Simulation summary

cubic Sc2O3 (Ia-3), N on O's site next to interstitial H, charge 0 | DFT (r2SCAN) | Q_Sc (Bader, single atom at r = 2.1 Å from the defect centre): 2.03 e | Sc Bader charge (mean of 2 atoms, 2.2 Å from defect centre): 2.04 e | Q_O (Bader, single atom at r = 2.3 Å from the defect centre): -1.39 e | Q_O (Bader, single atom at r = 2.7 Å from the defect centre): -1.39 e | Q_Sc (Bader, single atom at r = 2.7 Å from the defect centre): 2.07 e | O Bader charge (mean of 2 atoms, 2.8 Å from defect centre): -1.38 e